Computed values

PBEsol gives Pd substituting for Cu in a sheet of Cu2SnCl6 (1 in 8) (remark: doubtful: the moment doesn't fit the electron count, so bands are partly filled on this k-mesh) a M$_{tot}$ per cell of 1.497 μB and a highest spin moment of any atom of 0.901 μB.

r2SCAN predicts that a neutral Ag vacancy (site 1 of 2) in PdAg3 (Pmmn) (32-atom cell) has an average DOS within approximately ±0.4 eV of the Fermi level of 0.254 states/eV per atom.

r2SCAN+rVV10 predicts that the (001) surface of Ti8In (I4/mmm) (5.9 Å film) has a surface energy of 2.0 J m⁻².

PBEsol predicts that a (010)-oriented surface of Hf$_2$CoAu (P2$_1$/m) (6.2 Å thin film) has an average DOS within approximately ±0.2 eV of the Fermi level of 1.030 states/eV per atom.

MACE-MPA-0 (machine-learned potential) predicts that the (10-10) surface of delafossite AgInO2 (R-3m) (3.8 Å film) has a surface energy of 1.1 J m⁻².

LDA predicts that a neutral S monovacancy (V$_\text{S}$) in MgCdSTe (I2$_1$2$_1$2$_1$) (periodic cell with 32 atoms) has a calculated maximum gap around the Fermi energy of 1.116 eV and a calculated gap between the highest occupied and lowest unoccupied levels of 1.116 eV.

PET-MAD-S 1.6 (machine-learned potential) predicts that MgSiPAs (I2$_1$2$_1$2$_1$) has a bulk modulus K of 66 GPa.

r2SCAN gives a neutral Sc antisite on the Zr site (Sc$_\text{Zr}$) in ScZr$_4$ (C2/m) (periodic cell with 30 atoms) an average DOS within approximately ±0.4 eV of the Fermi level of 1.377 states/eV per atom.

PET-OMat-S (machine-learned potential) gives Cu$_4$Hg$_2$Si$_2$S$_4$TeSe$_3$ (P1) a modulus of rigidity (Hill average) of 24.60 GPa, a modulus of elasticity (Hill average) of 65.11 GPa, a frequency of the highest optical mode at Γ in the computed cell of 475.1 cm-1, an alloy formation enthalpy from the C2 parent compounds Cu$_2$HgSiS$_2$Se$_2$ and Cu$_2$HgSiS$_2$Te$_2$ of 4.979 meV per atom, a Poisson's ratio ν$_H$ in the Hill approximation of 0.324 and a v$_L$ (polycrystal) of 4.071 km/s.

HSE06 gives a film, in (110) orientation, of V$_2$MoMn (about 8 Å thick, with hafnium in place of the outermost manganese) a work function φ of 4.6 eV.

HSE06 gives a neutral Ga antisite on the Mg site (Ga$_\text{Mg}$) (site 2 of 7) in Mg$_{14}$GaSn (Amm2) (periodic cell with 32 atoms) an average DOS within approximately ±0.4 eV of the Fermi level of 0.342 states/eV per atom.

r2SCAN predicts that Co substituting for Ni in ScNi2B (P3212) (1 in 18) has a lattice constant a of 4.853 Å, a c-axis lattice parameter of 7.073 Å, an avg. dopant–NN distance (2 neighbors) of 1.890 Å and a relative variation of the volume per atom of -0.126 %.